Computed values

formula & system & functional & ionization potential [eV] \\
\hline
silicon(110) & H-terminated 9.6 Å slab & HSE & 5.1 \\